Q: What does DFT (r2SCAN) give for a Zn atom (neighbours O at 1.94, 1.96 and 1.97 Å; H at 1.64 Å; nearest metal Zn at 2.89 Å; 1.64 Å from the defect) at an O vacancy holding one H (charge -1; as H on metal; the missing O was bonded to 2 In and 2 Zn; nearest metals In at 1.6 Å, In at 2.0 Å, Zn at 2.1 Å, Zn at 3.2 Å and Zn at 3.5 Å) in In-Ga-Zn oxide (amorphous, 5:1:3 metal atomic ratio) (remark: such values missed their lab check; a learned potential made the glass; metals trap two of the electrons, and in HSE06 such forms are almost never as stable as charge +1)?
A: The ⁶⁷Zn quadrupolar coupling constant C_Q is 10.4 MHz and the EFG asymmetry parameter η is 0.24.

Q: What does LAK on r2SCAN geometries give for a Zn atom (bonded to 4 O; 3.47 Å from the defect) at an O vacancy (charge 0; the missing O was bonded to 1 In and 3 Zn; nearest metals Zn at 1.7 Å, Zn at 1.7 Å, Zn at 1.7 Å, In at 2.5 Å and In at 3.4 Å) in amorphous indium-zinc oxide (1:5 In:Zn) (remark: such values missed their lab check; a learned potential made the glass)?
A: The ⁶⁷Zn quadrupolar coupling constant C_Q is -20.3 MHz.

Task: estimate the HSE06 on r2SCAN geometries result for a Zn atom (bonded to 4 O; 2.61 Å from the defect) at interstitial H (charge +1; as a hydroxyl; nearest metals Ga at 2.5 Å, Zn at 2.6 Å, Zn at 2.9 Å, Zn at 2.9 Å and Zn at 3.0 Å) in amorphous gallium-zinc oxide (1:5 Ga:Zn) (remark: such values missed their lab check; a learned potential made the glass).
Answer: ⁶⁷Zn quadrupolar coupling constant C_Q 26.5 MHz

Task: estimate the LAK on r2SCAN geometries result for a Zn atom (bonded to 4 O; 3.63 Å from the defect) at an O vacancy (charge +2; the missing O was bonded to 4 Zn; nearest metals Zn at 1.8 Å, Zn at 1.9 Å, Zn at 2.0 Å, Zn at 2.1 Å and Zn at 3.0 Å) in amorphous indium-zinc oxide (1:3 In:Zn) (remark: such values missed their lab check; a learned potential made the glass; the sign means little, as η is near 1).
Answer: ⁶⁷Zn quadrupolar coupling constant C_Q 17.6 MHz